{"formula": "Mg4TaN4", "sg": "P-1", "xc": "r2SCAN meta-GGA", "calculated least direct gap [eV]": 0.70}
{"formula": "iron rhodium oxide FeRhO₃", "sg": "P6₃/mmc", "xc": "r2SCAN+U", "calculated least direct gap [eV]": 0.45}
{"formula": "CdInSnMoO₆", "sg": "R3", "xc": "r2SCAN+U", "calculated least direct gap [eV]": 1.38}
{"formula": "cesium iron selenide CsFeSe₂", "sg": "C2/c", "xc": "r2SCAN+rVV10", "calculated least direct gap [eV]": 1.11}